Computed values

rev-vdW-DF2 gives Al(N(CH3)2)3 adsorbed on Al/Cu-terminated θ-CuAl2(101) a minimum adsorbate–surface Al–Cu distance of 2.41 Å, a nearest-neighbor distance from adsorbate Al to surface Al of 2.85 Å, a minimum adsorbate–surface N–Al distance of 1.98 Å, a longest Al-N bond length in the adsorbate of 2.02 Å and a longest C-N bond length in the adsorbate of 1.49 Å.